DFT results

TASK on r2SCAN geometries predicts that SnO2 (P42/mnm) with Cl on 1.56% of the O sites (8.6×10²⁰ cm⁻³) (periodic array of neutral dopants, at the undoped r2SCAN lattice, site symmetry mm2, no spin-orbit coupling) (remark: not checked against measurements; another form is close in energy, and other methods may prefer it) has an E$_{F}$ relative to the CB edge (undoped host, equal number of excess electrons, jellium countercharge) of 1.040 eV.